Simulation summary

DLPNO-CCSD(T)/CBS//B3LYP-D4 plus ωB97M-V/SMD solvation with no outer waters and a literature proton hydration energy predicts that the aqueous deprotonation reaction [Zn(HSO4)(H2O)5]⁺ → [Zn(SO4)(H2O)5] + H⁺ (ligand, in any protonation state: sulfate) (remark: the same calculation in ωB97M-V/SMD missed its lab check; the method's mean absolute error on like measurements is 4.4 log units) has a pKa (25 °C) of -1.4. ωB97M-V//ωB97X-D3(BJ) predicts that gaseous Si(NMe2)(OMe)2 (name: (dimethylamido)dimethoxosilicon) (remark: not checked against measurements) has a vertical ionization energy of 7.06 eV, an ionization energy (adiabatic) of 5.51 eV, a vertical electron affinity (VEA) of 0.46 eV, an AEA of 1.38 eV and a vertical photodetachment energy of the anion of 2.18 eV. ωB97X-D3(BJ) predicts that gaseous CuCl (name: copper monochloride) has a Cu–Cl interatomic distance of 2.084 Å. ωB97M-V with measured sublimation enthalpies predicts that the reaction Ir(acac)3(g) + 9 (CH3)2NNH2(g) → Ir(s) + 9 CH3NCH2(g) + 9 HCN(g) + 6 CO(g) + 39/2 H2(g) (acac: acetylacetonate) (remark: this method missed its lab check) has a reaction enthalpy at 298 K of 18.46 eV. HSE06 predicts that a substitutional Ti impurity at the Hf site paired with a vacancy on the O sublattice in m-HfO2 (charge +1, spin 1/2, on the O site with 3 Hf at a mean 2.08 Å, about C1 symmetry, nucleus: O with 1 Ti at 1.96 Å and 2 Hf at 2.09 to 2.15 Å, 1.96 Å from the atom with the most spin) has a p-projected spin magnetization within the atom's PAW sphere of -0.011 electrons. rev-vdW-DF2//r2SCAN+rVV10 gives the etch step (*O)2SiF(OH) + HF(g) + H2O(g) → (*O)2SiF2 + H2O(g) + H2O(g) (HF replacing OH, with H2O as the proton's relay) on amorphous SiO2 surface with an OH density of 4.1 nm⁻² (Si site with initial d(Si–F) = 1.59 Å and d(Si–O) = 1.59, 1.61, 1.63 Å, 1.45 nm² supercell) (remark: r2SCAN+rVV10 missed its lab check on barriers; one patch of a glass that a learned potential made; one site of one small amorphous model; the products lie above the transition state; the reference surface relaxed to a lower form; the saddle covers only part of the step; the surface is metastable, as it has a lower form) an activation energy from the adsorbed state of 0.56 eV, an apparent activation barrier relative to the separated reactants of -0.68 eV and an overall barrier height with desorption, max(Ej − Ei) for state j after state i of 1.05 eV. r2SCAN+rVV10//rev-vdW-DF2 gives the reaction MoH2(EtCp)2(g) + 2 NH3(g) → Mo(s) + 6 C2H4(g) + 2 HCN(g) (remark: this method missed its lab check, putting depositions too far uphill) an electronic energy of reaction of 7.17 eV, a reaction free energy at 200 °C with each gas at 1 bar of 2.61 eV, a reaction free energy at 300 °C with each gas at 1 bar of 1.74 eV and a reaction free energy at 400 °C with each gas at 1 bar of 0.88 eV. HSE06 predicts that a carbon–silicon divacancy in 4H-SiC (carbon and silicon sites both quasi-cubic, net magnetic moments of 1 and 0 μB for charge states -1 and -2 respectively, charge state -2 in a metastable configuration) has a generalised configuration coordinate offset ΔQ between the -1 and -2 charge states of 0.76 amu^½ Å and a maximum ionic displacement between the -1 and -2 charge states of 0.07 Å. r2SCAN+rVV10 gives the reaction N-H* + Hf(MeCp)2Me2 → N-Hf(MeCp)2Me* + CH4 (Hf(MeCp)2Me2 = dimethylbis(methylcyclopentadienyl)hafnium) at a full inhibitor layer of acetylacetone (enol) (bound by Hacac + NH2* → C5H7O2* + NH3; 3.4 per nm²) on amorphous Si3N4 with 4.3×10¹⁴ cm⁻² NH2 and 4.3×10¹⁴ cm⁻² NH (1.16 nm² supercell) (remark: not checked against measurements; from a constrained structure, not a true saddle; its edge-sharing tetrahedra may be unusually reactive; one patch of a glass that a learned potential made; the slab has a lower form) a ΔETS (vs. separated reactants) of 7.77 eV, an activation barrier from the adsorbed state of 8.53 eV and an ETS(inhibited) − ETS(uninhibited), each at its best site of 7.65 eV. r2SCAN+rVV10 gives the reaction Zr* + SiF4(g) → [1 Si in Zr's place]* + ZrF4(g) at a top Zr atom (originally bonded to 6 O) on clean m-ZrO2(-111) (1.33 nm² surface cell) (remark: not checked against measurements) a calculated reaction energy of the conversion reaction of 2.37 eV. a collision-limit estimate on r2SCAN-D4//PBE0-D3(BJ) predicts that the gas-phase reaction SnMe3F → SnMe3 + F (remark: not checked against measurements) has an upper limit of log10 k∞ (k∞ in s⁻¹) at 200 °C of -39.6, an upper limit of log10 k∞ (k∞ in s⁻¹) at 300 °C of -29.7 and an upper limit of log10 k∞ (k∞ in s⁻¹) at 400 °C of -22.7. r2SCAN predicts that an O atom (bonded to 2 In and 1 Zn; to 2 In, 1 Ga and 1 Zn without the defect; 3.02 Å from the defect) at an O vacancy (charge +2; the missing O was bonded to 2 In and 1 Ga; nearest metals Ga at 2.4 Å, In at 2.5 Å, In at 2.5 Å, Ga at 3.0 Å and Zn at 3.1 Å) in a-InGaZnO4 (remark: not checked against measurements; a learned potential made the glass; without the cell's charged background, about 0.2 eV higher per unit of positive charge; with the core hole its sign may differ) has an initial-state O 1s core-level binding energy shift relative to the O average in the defect-free film of 0.01 eV and a defect-induced initial-state shift in the O 1s binding energy of the same atom of 0.06 eV.